Computed values

rhombohedral La2PbI2 (R-3m)
functional: DFT (LDA)
enthalpy of formation: -1.33 eV atom⁻¹

monoclinic NbSnSe4 (C2/m), free-standing 2D crystal, 1L nanosheet
functional: optB88-vdW
enthalpy of formation: -0.42 eV atom⁻¹

tetragonal AgCuAl2Se4 (I-42m)
functional: r2SCAN+D3(BJ)
remark: doubtful: it includes the strain energy of another functional's geometry
enthalpy of formation: -0.69 eV atom⁻¹

monoclinic Cs2WO2F4 (C2/m)
functional: DFT (r2SCAN)
enthalpy of formation: -2.77 eV atom⁻¹

SnSSe (C2/c)
functional: r2SCAN+rVV10
remark: doubtful: it includes the strain energy of another functional's geometry
enthalpy of formation: -0.52 eV atom⁻¹

orthorhombic Hf5ZrRu6 (Cmmm)
functional: PET-OMat-S (machine-learned potential)
enthalpy of formation: -0.77 eV atom⁻¹

orthorhombic YAl (Cmcm)
functional: hybrid DFT (HSE06)
remark: doubtful: it includes the strain energy of another functional's geometry
enthalpy of formation: -0.49 eV atom⁻¹

Si6CSn3Ge2 (C2)
functional: SevenNet-0 (machine-learned potential)
enthalpy of formation: 0.22 eV atom⁻¹